DFT-LDA gives the (11-20) surface of NaBC (P63/mmc) (4.2 Å film) (remark: doubtful: it includes the strain energy of another functional's geometry) a surface energy of 2.02 J/m2.
GGA-PBEsol gives bismuth-site arsenic (site 1 of 2) in Bi2Mg2NaK (P4mm) (substitution level 1/8) a substitution energy of -0.40 eV.
GGA-PBEsol gives a neutral titanium vacancy in AlTi3Mg2S8 (R-3m) (28 atoms per supercell) a density of states within about 0.4 eV of the Fermi level of 0.386 states/eV per atom, a net spin moment of the cell of 0.000 μB and a largest spin moment on one atom of 0.000 μB.
HSE predicts that sulfur-site arsenic (site 4 of 4) in a sheet of Mo4WS4Se6 (As doping level: 25%) (remark: doubtful) has a largest spin moment on one atom of 0.000 μB.
r²SCAN gives a (10-10) slab of In3Cu2RhMg3 (P-62m) (19.7 Å thick film) a surface energy of 0.87 J/m2.
GGA-PBEsol predicts that Mo7W5 (C2/m) has a density of states within about 0.4 eV of the Fermi level of 0.574 states/eV per atom, a shear modulus (Hill average) of 140.1 GPa, a Young's modulus (Hill average) of 363.5 GPa, a Poisson's ratio (Hill average) of 0.297, a longitudinal speed of sound in a polycrystal of 5.845 km/s and a transverse speed of sound in a polycrystal of 3.138 km/s.
HSE gives PdBaCl4 (Pbcn) a calculated band gap of 3.11 eV.
GGA-PBEsol predicts that oxygen-site selenium (site 7 of 7) in CoEu2S2Te2O14 (P-1) (substitution level 1/28) has a substitution energy of 3.92 eV.